{"compound": "tetragonal PtS", "space_group": "P4₂/mmc", "method": "r²SCAN", "Fröhlich α for holes": 0.16, "electron Fröhlich coupling constant": 0.18}
{"compound": "tetragonal Zr₃GeO₈", "space_group": "I-42m", "method": "r²SCAN", "Fröhlich α for holes": 3.5, "electron Fröhlich coupling constant": 2.8}
{"compound": "orthorhombic SrSi₂O₅", "space_group": "Cmce", "method": "r²SCAN", "Fröhlich α for holes": 6.7, "electron Fröhlich coupling constant": 2.3}
{"compound": "WMoSe4", "space_group": "P-6m2", "method": "r²SCAN", "Fröhlich α for holes": 0.026, "electron Fröhlich coupling constant": 0.021}